{"formula": "carbon", "case": "atomically thin sheet, untwisted bilayer, C facing a hollow of the other layer", "xc": "r2SCAN+rVV10", "a-axis lattice constant [angstrom]": 2.457, "mean nearest-neighbour (NN) spacing [angstrom]": 1.419, "distance between the outermost atomic planes [angstrom]": 3.373, "center-to-center interlayer distance [angstrom]": 3.373}
{"formula": "WSSe", "case": "sheet", "xc": "HSE06@PBE", "remark": "doubtful", "EA [eV]": 2.90}